{"compound": "Ti2SiTe2", "space_group": "R-3m", "method": "r2SCAN+rVV10", "exfoliation energy (E_exf) [meV Å⁻²]": 26.5, "exfoliation energy without dispersion correction [meV Å⁻²]": 7.7}
{"compound": "La₇PmBi₇O₂₉(IO₃)", "space_group": "P1", "method": "r2SCAN", "density ρ [g cm⁻³]": 7.51, "energy relative to competing phases [meV per atom]": 40}
{"compound": "Zn2InNbN4", "space_group": "Pmn21", "method": "r2SCAN+rVV10", "density ρ [g cm⁻³]": 6.24, "energy relative to competing phases [meV per atom]": -5, "cohesive energy (E_coh) [eV/atom]": 4.53}
{"compound": "AgTh₂Nb₃O₁₂", "space_group": "C2/c", "method": "r2SCAN", "mean atomic volume [A^3/atom]": 13}